Simulation summary

crystal	space group	case	method	remark	result	measured
NiSi	Pmmn	(100) surface, 8.8 Å film	r2SCAN+rVV10	-	electronic density of states near the Fermi level (within about 0.2 eV) 0.376 states/eV per atom	-
Pd2AgSb	-	(110) thin film, approximately 9 Å thick, indexed in the ordered unit cell, with Li on the outermost Ag sites	BLYP	-	work function 3.69 eV	-
orthorhombic Zr2NiPt	Pmc21, no. 26	-	DFT (r2SCAN)	-	electronic density of states near the Fermi level (within about 0.4 eV) 0.765 states/eV per atom; G_VRH 41.54 GPa; Young's modulus (Voigt–Reuss–Hill average) 114.8 GPa; Poisson's ratio νH in the Hill approximation 0.381; longitudinal sound velocity vl (polycrystalline) 4.635 km s⁻¹; polycrystalline shear wave velocity 2.029 km s⁻¹	-
Hf4RhIn	P4/mmm	-	MVS	-	calculated electronic band gap 0.00 eV	-
Na2TiO3	C2/c	(001) surface, 10.0 Å film	HSE12s	-	electron affinity 1.34 eV	-
Rb2LaOsO6	Fm-3m	(110) surface, 6.0 Å film	DFT (r2SCAN)	-	electronic density of states near the Fermi level (within about 0.2 eV) 0.454 states/eV per atom	-
tetragonal ordered Mg0.5Hg0.25Zn0.25S	I-42m, no. 121	(100)-oriented surface, 14.2 Å slab	DFT (r2SCAN)	-	surface energy γ 1.03 J m-2	-
rhombohedral KRhF6	R-3m, no. 166	-	BLYP	doubtful: it includes the strain energy of another functional's geometry	ΔHf -2.02 eV per atom	-
rhombohedral ordered AlP0.25As0.25Sb0.5	R3m, no. 160	neutral aluminum vacancy (next to 1 P and 3 Sb), 32-atom cell, chemical potentials of the pure elements	DFT (PBEsol)	doubtful	defect formation enthalpy ΔHf 2.10 eV	-
orthorhombic Cs2AgVS4	Fddd, no. 70	(010)-oriented surface, 7.0 Å slab	DFT (PBEsol)	-	VBM depth below vacuum 4.40 eV	-
Pt5In	-	(010) thin film, approx. thickness: 8 Å, orientation: {110} (parent cubic basis), substitution: Au for outermost Pt	MS-PBEl	-	electronic density of states near the Fermi level (within about 0.2 eV) 0.655 states/eV per atom	-
TiNb2C2	C2/c	(110) surface, 8.9 Å film	DFT (r2SCAN)	-	mean nearest-neighbor separation 2.086 Å; vertical distance between the film's topmost and bottommost nuclei 7.593 Å; shortest interatomic distance d_min 2.047 Å	-
Mn3Pd7	C2/m	(100) surface, 20.3 Å film	DFT (PBEsol)	not the ground state	work function 4.51 eV	-
triclinic SrAs2Se2S2	P1, no. 1	-	DFT (r2SCAN)	-	B0 21 GPa	-
orthorhombic Zr2TiGeO8	C222, no. 21	vanadium-on-titanium substitution, 1-in-4 replacement	BEEF-vdW	-	cell spin magnetic moment 0.999 μ_B; maximum local spin moment 0.954 μ_B	-
trigonal BaOsFeO6	P312, no. 149	neutral oxygen self-interstitial, 27-atom simulation cell	DFT (r2SCAN)	-	electronic density of states near the Fermi level (within about 0.4 eV) 0.319 states/eV per atom; spin polarization near the Fermi level -44.07 %; cell spin magnetic moment 7.998 μ_B; maximum local spin moment 1.545 μ_B	-
hexagonal TiNb2C	P63/mmc, no. 194	(10-10)-oriented surface, 13.3 Å slab	hybrid DFT (HSE06)	-	work function 3.34 eV	-
LuZn2	Imma	(110) surface, 7.3 Å film	hybrid DFT (HSE06)	doubtful: it includes the strain energy of another functional's geometry	surface energy γ 1.45 J m-2	-
Ag2Cu3Al	P2/m	(110) surface, 9.4 Å film	DFT (r2SCAN)	-	work function 4.51 eV	-
Rb3Te2Se	P3	-	PBEsol+D3(BJ)	doubtful: it includes the strain energy of another functional's geometry	ΔHf -0.80 eV per atom	-
Cs3RbK2Sb2	P3m1	Ba substituting for K (site 1 of 2), 1 in 8	hybrid DFT (HSE06)	-	calculated largest energy gap near the Fermi level 0.283 eV; maximum local spin moment 0.063 μ_B	-
KLaGeSe4	P21	Br substituting for Se (site 4 of 4), 1 in 16	DFT (r2SCAN)	-	cell parameter a 7.003 Å; unit-cell parameter b 7.191 Å; cell length c 9.034 Å; average nearest-neighbor distance at the doped site 2.897 Å; relative change in volume per atom 1.350 %	-
orthorhombic Ca3Zn4	Immm, no. 71	(010)-oriented surface, 11.1 Å slab	DFT (PBEsol)	-	surface energy γ 0.88 J m-2	-
cubic Y3ZrO	Pm-3m, no. 221	-	BLYP	-	electronic density of states near the Fermi level (within about 0.4 eV) 1.137 states/eV per atom	-
cubic ZrCu2Zn	Fm-3m, no. 225	(110)-oriented surface, 8.7 Å slab	MS1	doubtful: it includes the strain energy of another functional's geometry	surface energy γ 1.77 J m-2	-
rhombohedral Cd4Zn3Se2Te5	R3m, no. 160	-	DFT (r2SCAN)	-	cell parameter a 4.410 Å; cell length c 76.02 Å	-
orthorhombic Ti6RuCu5	Cmm2, no. 35	(010)-oriented surface, 6.5 Å slab	DFT (PBEsol)	-	electronic density of states near the Fermi level (within about 0.2 eV) 0.826 states/eV per atom	-
tetragonal BaGaAlTe4	P4/nbm, no. 125	(100)-oriented surface, 12.6 Å slab	DFT (LDA)	-	VBM depth below vacuum 5.45 eV	-
tetragonal Ni5GaBi	P4/mmm, no. 123	tin-on-bismuth substitution, 1-in-4 replacement	hybrid DFT (HSE06)	-	ΔE_sub -0.46 eV	-
Ba3SiO5	I4/mcm	Ir substituting for Si, 1 in 4	DFT (r2SCAN)	-	cell spin magnetic moment 1 μ_B; maximum local spin moment 0.412 μ_B	-
monoclinic Ta2VO6	C2/m, no. 12	(010)-oriented surface, 7.4 Å slab	DFT (LDA)	-	VBM depth below vacuum 3.54 eV	-
rhombohedral TlO3Cl	R3m, no. 160	-	DFT (r2SCAN)	-	cell parameter a 6.037 Å; cell length c 8.030 Å	a = 6.061, c = 8.149 Å (KBrO3 type)